{"compound": "Zr5Ag", "space_group": "P4/mmm", "system": "neutral H interstitial, 24-atom cell", "method": "GGA-PBEsol", "D(E) averaged from about 0.4 eV below to about 0.4 eV above E_F [states/eV per atom]": 1.011}
{"compound": "ZnGa3Al12", "space_group": "P4/mmm", "system": "neutral Al vacancy (site 1 of 5), 32-atom cell", "method": "GGA-PBEsol", "D(E) averaged from about 0.4 eV below to about 0.4 eV above E_F [states/eV per atom]": 0.397}
{"compound": "Y6CSe3S2", "space_group": "C2/m", "method": "DFT-LDA", "D(E) averaged from about 0.4 eV below to about 0.4 eV above E_F [states/eV per atom]": 0.363}
{"compound": "Sr2AgAuBi2", "space_group": "P-4m2", "method": "r²SCAN", "D(E) averaged from about 0.4 eV below to about 0.4 eV above E_F [states/eV per atom]": 0.096, "Hill shear modulus [GPa]": 18.29, "aggregate Young's modulus Y (VRH) [GPa]": 48.42, "mixing enthalpy with respect to F-43m SrAuBi and F-43m SrAgBi [meV per atom]": 2.869, "ν_H": 0.324, "speed of sound (longitudinal, polycrystalline) [km/s]": 2.933}
{"compound": "γ2-Mn5Al8", "space_group": "R3m", "system": "rhenium at the manganese position (Re_Mn) (next to 6 Al and 6 Mn), 1 in 10", "method": "r2SCAN+rVV10", "D(E) averaged from about 0.4 eV below to about 0.4 eV above E_F [states/eV per atom]": 0.494, "spin polarization near E_F [%]": -19.19, "total magnetic moment per cell [μ_B]": 26.25, "largest atomic spin magnetic moment [μ_B]": 3.257}
{"compound": "Mg2Rh5B2Ge", "space_group": "P4/mbm", "system": "Zn substituting for Mg, 25% Zn", "method": "mBEEF", "D(E) averaged from about 0.4 eV below to about 0.4 eV above E_F [states/eV per atom]": 0.199}
{"compound": "Ba3Sc2TaO9", "space_group": "P-3m1", "system": "neutral barium vacancy (V_Ba) (site 2 of 2), 30-atom cell", "method": "r²SCAN", "D(E) averaged from about 0.4 eV below to about 0.4 eV above E_F [states/eV per atom]": 0.728}
{"compound": "Nb", "space_group": "Im-3m", "system": "Zn substituting for Nb, 1 in 32", "method": "GGA-PBEsol", "D(E) averaged from about 0.4 eV below to about 0.4 eV above E_F [states/eV per atom]": 1.304}
{"compound": "Nb2Fe3Co", "space_group": "P6_3/mmc", "system": "aluminum at the iron position (Al_Fe), 1 in 18", "method": "GGA-PBEsol", "D(E) averaged from about 0.4 eV below to about 0.4 eV above E_F [states/eV per atom]": 1.293, "spin polarization near E_F [%]": 4.04, "total magnetic moment per cell [μ_B]": 12.92, "largest atomic spin magnetic moment [μ_B]": 1.138}
{"compound": "CaNb2Ir2", "space_group": "I4/mmm", "system": "manganese at the iridium position (Mn_Ir), 1 in 10", "method": "HSE", "D(E) averaged from about 0.4 eV below to about 0.4 eV above E_F [states/eV per atom]": 0.373}
{"compound": "Hf5AgSn3", "space_group": "P6_3/mcm", "method": "HSEsol", "D(E) averaged from about 0.4 eV below to about 0.4 eV above E_F [states/eV per atom]": 0.539}
{"compound": "Ca2Au9Sn", "space_group": "C2/m", "method": "r2SCAN+SOC", "D(E) averaged from about 0.4 eV below to about 0.4 eV above E_F [states/eV per atom]": 0.363}